First-principles data

ordered HfSi$_{0.5}$Ge$_{0.5}$ (Pmn2$_1$) was studied in DFT (LDA) (remark: doubtful: it includes the strain energy of another functional's geometry), where its ΔE$_{mix}$ vs. Pnma HfGe and Pnma HfSi equals 11.92 meV/atom.